First-principles data

| Compound | Symmetry | Case | Theory | Remark | Result |
|---|---|---|---|---|---|
| gas-phase reaction SeH(NHMe) → Se + MeNH2 | - | - | r2SCAN-D4//PBE0-D3(BJ) | not checked against measurements | ΔrH(298 K) 126.9 kJ mol⁻¹ |
| monoclinic (P21/c) ZrO2 with La on 3.12% of the cation sites, Gd on 3.12% of the cation sites and compensating vacancies on 1.56% of the O sites | - | stress-free, one quasi-random Zr30LaGdO63 cell | PBEsol | not checked against measurements | shortest pseudocubic lattice parameter 5.152 Å; pseudocubic lattice parameter bpc, with apc ≤ bpc ≤ cpc 5.237 Å; largest of the three pseudocubic cell lengths 5.315 Å |
| an O vacancy in amorphous InGaZnO4 (cooled at 3 K/ps) | - | 168-atom sample no. 6 | HSE06 + transition-state theory with r2SCAN prefactors | a learned potential made the glass; not checked against measurements | lg(D / cm² s⁻¹) at 100 °C for q = +2 -20.8; lg(D / cm² s⁻¹) at 200 °C for q = +2 -16.7; lg(D / cm² s⁻¹) at 300 °C for q = +2 -14.0; lg(D / cm² s⁻¹) at 400 °C for q = +2 -12.2 |
| non-crystalline In–Ga–Zn oxide with [In]:[Ga]:[Zn] = 2:1:1 | - | O atom (neighbours Zn at 1.93 Å (which has 4 O), Zn at 1.95 Å (4 O), In at 2.14 Å (6 O), Ga at 2.16 Å (5 O); 3.12 Å from the defect) at an O vacancy (charge 0; the missing O was bonded to 1 Ga and 2 Zn; nearest metals Ga at 1.6 Å, Zn at 1.6 Å, Zn at 2.8 Å, Zn at 3.0 Å and Zn at 3.3 Å) | LAK ΔSCF on r2SCAN geometries | not checked against measurements; a learned potential made the glass | O 1s core-level binding energy shift relative to the O average in the defect-free film -0.15 eV |
| amorphous indium gallium oxide with an atomic In:Ga ratio of 1:1 | - | O atom (bonded to 3 Ga; 2.61 Å from the defect) at an O vacancy holding two H (charge +2; as one H on metal and a hydroxyl; the missing O was bonded to 1 In and 2 Ga; nearest metals In at 2.0 Å, Ga at 2.2 Å, Ga at 2.2 Å, Ga at 3.2 Å and In at 3.3 Å) | HSE06 on r2SCAN geometries | such values missed their lab check; a learned potential made the glass; the structure isn't a minimum in HSE06 | ¹⁷O NMR quadrupolar coupling parameter C_Q 5.91 MHz |
| rocksalt magnesium oxide | - | B_Mg, q = +1, B relaxed off-site, no electron–phonon scattering | r2SCAN + T-matrix and Boltzmann transport | this method missed its lab check on dopants that give free carriers; the defect's scattering is probably a little low | n_defect for a 10% reduction in κL at 300 K 2.9e+19 cm⁻³; n_defect for a 50% reduction in κL at 300 K 4.6e+20 cm⁻³ |
| ClF2 + F⁺ + 2e⁻ channel in the electron ionization of gas-phase ClF3 | - | - | CCSD(T)//ωB97X-D3(BJ) | not checked against measurements | minimum energy thermochemically required for the reaction at 0 K 19.28 eV |
| gas-phase dissociative ionization e⁻ + AuMe(CNMe) → AuMe + CNMe⁺ + 2 e⁻ | - | CNMe: methyl isocyanide | CCSD(T)//ωB97X-D3(BJ) | not checked against measurements | minimum energy thermochemically required for the reaction at 0 K 13.04 eV |
| protonolysis reaction BCl3(g) + HCOOH(g) → BCl2OCHO(g) + HCl(g) | - | - | transition-state theory with Eckart tunneling on PBE0-D3(BJ)//ωB97X-D3(BJ) | the same calculation in ωB97M-V missed its lab check on rates; overstated, as the saddle lies below the reactants | log10(k∞/cm³ molecule⁻¹ s⁻¹) at 100 °C -13.0; log10(k∞/cm³ molecule⁻¹ s⁻¹) at 200 °C -13.3; log10(k∞/cm³ molecule⁻¹ s⁻¹) at 300 °C -13.4; log10(k∞/cm³ molecule⁻¹ s⁻¹) at 400 °C -13.5 |
| H_i in a-In-Ga-O (In:Ga = 1:2) | - | S5 (180-atom structural model) | HISS + transition-state theory with r2SCAN prefactors | a learned potential made the glass; the activation energy is too high, to judge by measurements | lg(D / cm² s⁻¹) at 100 °C for q = +1 -19.6; lg(D / cm² s⁻¹) at 200 °C for q = +1 -15.7; lg(D / cm² s⁻¹) at 300 °C for q = +1 -13.2; lg(D / cm² s⁻¹) at 400 °C for q = +1 -11.3 |
| amorphous indium zinc oxide with an atomic In:Zn ratio of 1:3 | - | In atom (bonded to 6 O at 2.16 to 2.34 Å), quenched structure 4, no defects | r2SCAN | such values missed their lab check, which had only other elements; a learned potential made the glass | C_Q(¹¹⁵In) 126 MHz; quadrupole asymmetry parameter η 0.43 |
| an isolated pair of neutral Ca and Tc atoms | - | lowest electronic state found, head-on collision, by centre-of-mass energy | scalar-relativistic CCSD(T) | not checked against measurements; less sure, as one determinant describes the pair poorly | turning-point distance for a collision energy of 1 eV 2.001 Å; turning-point distance for a collision energy of 3 eV 1.785 Å |
| the reaction Ru(acac)(CO)2* → Ru(acac)(CO)* + CO* on Ru(10-15) | - | acac: acetylacetonate | optB88-vdW//rev-vdW-DF2 | this method puts whole depositions too far uphill | surface reaction energy ΔE, each adsorbate in its own cell -0.44 eV |
| pristine TiN (100) facet | - | O atom (bonded to Mo, and to Ti of the surface; one of 2 alike) of intact adsorbed MoO2Cl2, adsorbed at an areal density of 0.86/nm² | r2SCAN ΔSCF on r2SCAN+rVV10 geometries | its lab check passed, but had no case like this | O 1s core-level binding energy (CLBE, Fermi-level reference, aligned to one measured peak) 529.84 eV |
| aqueous-phase complexation of [TeF5(H2O)]⁻ with F⁻ yielding [TeF6]²⁻ and H2O | - | - | PBE0-D3(BJ)/SMD//B3LYP-D4 with 12 explicit outer waters | the same calculation in ωB97M-V/SMD missed its lab check; the method's mean absolute error on like measurements is 2.2 log units | log K for binding at 25 °C -3.6 |
| wurtzite AlN(0001) film sandwiched between Ta-terminated TaC(111) electrodes under short-circuit conditions | - | 8 cation planes thick, rock-salt TaC strained to fit the film, abrupt single-domain model, at the interface that the polarization points toward | r2SCAN+rVV10 | not checked against measurements | interplanar distance from the film's interfacial cation layer to the nearest electrode plane 2.38 Å; buckling of the interfacial electrode plane 0.00 Å; Bader charge per unit area of the electrode half nearer the interface 1.47 e/nm²; average net charge on the film's outermost nitrogen atoms from Bader analysis -2.40 e; maximum N–cation rumpling at the film's termination (positive for N outward) -0.61 Å |
| the reaction SiI3* → SiI2* + I* on Si-terminated TaSi2(10-12) | - | - | optB88-vdW//rev-vdW-DF2 | not checked against measurements; the surface itself rearranges | surface reaction energy ΔE, each adsorbate in its own cell -0.41 eV |
| the gas-phase dissociative electron attachment e⁻ + NiO2 → NiO + O⁻ | - | - | PBE0-D3(BJ)//ωB97X-D3(BJ) | not checked against measurements; a ground state's spin is unsure | minimum energy thermochemically required for the reaction at 0 K 1.71 eV |
| β-gallium oxide | C2/m | N_O, oxygen site having 3 gallium neighbours, mean distance 1.91 Å, excess of spin-up over spin-down worth 0 μB at charge +3 and 1 μB at charge +2, charge +3 relaxed to a metastable form | HSE06 | one charge is never the lowest (negative U); a lower electronic state was found; such values missed their lab check | relaxation energy in charge state +3, from the equilibrium geometry of charge state +2 1.39 eV; mean number of phonons emitted (Huang–Rhys factor) on relaxing in charge state +3 from the charge +2 geometry 37; effective phonon energy at charge +3, +3/+2 configuration coordinate 33 meV; relaxation energy in charge state +2, from the equilibrium geometry of charge state +3 1.55 eV; mean number of phonons emitted (Huang–Rhys factor) on relaxing in charge state +2 from the charge +3 geometry 40; effective phonon energy at charge +2, +3/+2 configuration coordinate 34 meV |
| gas-phase dissociative ionization e⁻ + SiH2(OSiMe3) → SiH(OSiMe3) + H⁺ + 2 e⁻ | - | - | PBE0-D3(BJ)//ωB97X-D3(BJ) | not checked against measurements | minimum energy thermochemically required for the reaction at 0 K 16.14 eV |
| Sr-Ti co-doped wurtzite AlN with 4.17% Sr and 4.17% Ti on the cation sites | - | zero external stress, random alloy modelled by one Al44Sr2Ti2N48 SQS | LDA | - | √(C33^D/ρ) 10.07 km s⁻¹ |
| lone W atom on free-standing graphene with a V3 trivacancy | - | landing site, 69 atoms in the sheet supercell | r2SCAN+rVV10 | - | vacuum level on the atom's side minus Fermi level 4.82 eV |
| ligand exchange between [GeF4(OH)(H2O)]⁻ and HF yielding [GeF5(H2O)]⁻ and H2O in aqueous solution | - | - | r2SCAN-D4/SMD//B3LYP-D4 with 12 explicit outer waters | not checked against measurements, and ωB97M-V/SMD's mean absolute error on binding constants is 1.8 log units | log Keq at 25 °C 3.3 |
| Y,Sc-codoped t-ZrO2 (P42/nmc) with 3.12% Y and 3.12% Sc on the cation sublattice and 1.56% of O sites vacant for charge compensation | - | zero external stress, random alloy modelled by one Zr30YScO63 SQS | r2SCAN+rVV10 | - | mean Born charge of yttrium 4.00 e; mean Born charge of zirconium 5.43 e; mean Born charge of scandium 3.92 e; mean Born charge of oxygen -2.71 e |
| initially bare Si(100), with buckled dimers (p(2×2)), after adsorbing 0.8 HBr per nm² | - | reaction HBr(g) → HBr(surface, split or whole), 1.18 nm² cell | RPBE//r2SCAN+rVV10 | r2SCAN+rVV10 missed its lab check on metals | mean differential reaction energy over the range from zero to this coverage -2.37 eV |
| hexagonal Sr-Ga-Sn compound SrGaSn | P6_3/mmc | crystal structure from r2SCAN | HSE06 | - | areal ballistic conductance for transport normal to the (0001) plane 0.125 ×10¹⁵ S/m²; areal ballistic conductance for transport normal to the (10-10) plane 0.0797 ×10¹⁵ S/m²; areal ballistic conductance for transport normal to the (11-20) plane 0.0792 ×10¹⁵ S/m²; areal ballistic conductance for transport normal to the (10-11) plane 0.0833 ×10¹⁵ S/m² |
| fluorine–lutetium neutral-atom pair in isolation | - | spin-polarized (unrestricted), lowest state found | scalar-relativistic r2SCAN | - | excess of α over β electrons at an interatomic distance of 0.9 Å 2; excess of α over β electrons at an interatomic distance of 1 Å 0.00; excess of α over β electrons at an interatomic distance of 1.1 Å 0.00; excess of α over β electrons at an interatomic distance of 1.2 Å 0.00; excess of α over β electrons at an interatomic distance of 1.3 Å 0.00; excess of α over β electrons at an interatomic distance of 1.4 Å 0.00 |
| gas-phase dissociation PhSH⁺ → Ph⁺ + SH | - | parent molecule: benzenethiol | ωB97M-V//ωB97X-D3(BJ) | not checked against measurements | E_diss at 0 K 3.63 eV |
| non-crystalline In–Ga–Zn oxide with [In]:[Ga]:[Zn] = 3:1:2 | - | O atom (bonded to 2 In and 1 Zn at 1.93 to 2.14 Å), quenched structure 3, no defects | HSE06 on r2SCAN geometries | such values missed their lab check; a learned potential made the glass | ¹⁷O NMR quadrupolar coupling parameter C_Q 3.14 MHz |
| 3C-SiC (F-43m) with Sb on 6.25% of the C sites (3.0×10²¹ cm⁻³) | - | periodic array of neutral dopants, at the undoped r2SCAN lattice, no spin-orbit coupling | TASK on r2SCAN geometries | not checked against measurements | unfolded spectral weight at the Fermi level 68 %; relative Sb weight in the band's Fermi-surface states 9.6 %; Fermi-surface band character from the original atom on the dopant site, before substitution 1.6 % |
| fluorite-type nickel disilicide | - | Mo_Ni | PBEsol | not checked against measurements | ΔE^f (hydrostatic, ΔV/V0 = -1.5%) 105 meV; ΔE^f (hydrostatic, ΔV/V0 = +1.5%) -98 meV; strain-induced change in formation energy, (001) biaxial strain of -2% 161 meV; strain-induced change in formation energy, (001) biaxial strain of +2% -8 meV; ΔEf at -1% strain under uniaxial stress along [100] 20 meV; ΔEf at +1% strain under uniaxial stress along [100] -3 meV |
| α-AlF3(01-12) with one added AlF3 unit | - | ligand transfer F* + Hacac → acac* + HF, which hands acac to the added Al atom (originally bonded to 5 F), 1.92 nm² cell | HSE06-D3(BJ)//r2SCAN+rVV10 | r2SCAN+rVV10 missed its lab check on barriers; a higher saddle may lie on the way; a lower path may exist; the barrier may be largely the molecule's release from another site; the saddle may be that of another motion | intrinsic activation energy (relative to the adsorbed reactant) 1.81 eV; energy of the TS referenced to the separated reactants -0.35 eV; reverse reaction barrier with the products still adsorbed 0.98 eV; overall barrier including desorption (largest rise from any state to a later one) 1.81 eV |